Simulation summary

pristine (001) facet of C54-type TiSi2, surface Ti atom (bonded to 8 Si, and to O of the adsorbate; 0.1 Å above the adsorbate-free surface's top heavy atom) beside intact adsorbed O2, adsorbate coverage of 0.64 per nm² by PBEsol ΔSCF on r2SCAN+rVV10 geometries (remark: its lab check passed, but had no case like this; the thin slab distorts; the surface is metastable, as it has a lower form; at best metastable, as a reacted form is lower) => core-level Ti 2p3/2 binding-energy shift (relative to the substrate's own line) 0.77 eV
bare TiN(100), surface Ti atom (bonded to H and 5 N; 0.1 Å below the adsorbate-free surface's top heavy atom) beside intact adsorbed SiH(NMe2)3, coverage 0.86 per nm² by PBEsol ΔSCF on r2SCAN+rVV10 geometries (remark: its lab check passed, but had no case like this) => core-level Ti 2p3/2 binding-energy shift (relative to the substrate's own line) -0.02 eV